[DFT (PBEsol)] WTiSi4(010) (Amm2), 6.7 Å thin film: E_surf = 2.03 J/m²
[PBEsol+D3] ordered Ga0.5Al0.5P(100) (P-4m2), 5.8 Å thin film: electron affinity = 5.14 eV
[DFT (PBE)] In3Ni2(0001) (P-3m1), 16.1 Å thin film: density of states within about 0.2 eV of the Fermi energy = 0.417 states/eV per atom
[r2SCAN meta-GGA] W3VTi2N6 (Imm2): calculated density = 11.16 g/cc, average nearest-neighbor distance ⟨d_NN⟩ = 2.127 Å, lattice constant a = 5.541 Å, unit cell dimension b = 8.523 Å, c-axis lattice parameter = 4.928 Å, mean nearest-neighbour (NN) distance of vanadium for a coordination number of 6 = 2.138 Å
[DFT-LDA] Bi2PCl2I (Pmn21): computed lowest direct bandgap = 0.974 eV
[DFT (PBEsol)] antifluorite Be2B (Fm-3m), Ni_Be, on 1 of 32 sublattice sites: density of states within about 0.4 eV of the Fermi energy = 0.239 states/eV per atom
[DFT-LDA] WMoS4 (P-6m2), Nb substituting for Mo, under +3% of biaxial strain in the (0001) plane, 1 in 4: computed energy of the lowest unoccupied state relative to the highest occupied state = 0.000 eV
[EAM (force field)] CoPdNi (P3m1): G_VRH = 55.82 GPa, isotropic Young's modulus in the Voigt–Reuss–Hill (VRH) scheme = 150.1 GPa, elastic modulus C11 = 254.7 GPa, elastic modulus C12 = 122.7 GPa, elastic modulus C13 = 104.6 GPa, elastic modulus C33 = 268.9 GPa
[DFT (PBE)] Co2CuS4 (I41/amd), V_Cu^{0}, relative to the pure elements, supercell of 28 atoms: defect formation enthalpy ΔH_f = 1.29 eV
[DFT (PBEsol)] AgSc, (110)-oriented film, film thickness ~12 Å: work function φ = 3.69 eV
[DFT-LDA] Heusler Co2MnSi (Fm-3m) (remark: doubtful): density of states within about 0.2 eV of the Fermi energy = 0.344 states/eV per atom, average Fermi velocity = 4.655 10⁵ m/s, degree of spin polarisation around E_F = 66.52 %
[HSE06@PBE] MgO, (110)-oriented film, ca. 10 Å thick, outermost magnesium exchanged for zinc: computed lowest direct bandgap = 2.921 eV